vdW-DF2 gives AlMeCl2 adsorbed on bare CoSi2(111), ending in a Si-Co-Si trilayer (coverage 0.91 per nm², intact) (remark: at best metastable, as a reacted form is lower in r2SCAN+rVV10) a shortest adsorbate–surface Al–Co distance of 2.58 Å.
LAK on r2SCAN geometries gives an In atom (bonded to 5 O; 3.24 Å from the defect) at interstitial H (charge +1; as a hydroxyl; nearest metals Ga at 2.4 Å, Zn at 2.5 Å, Zn at 2.7 Å, Zn at 2.8 Å and Ga at 3.0 Å) in glassy InGaZnO4 (remark: such values missed their lab check, which had only other elements; a learned potential made the glass) a quadrupole coupling constant C_Q of ¹¹⁵In of 341 MHz.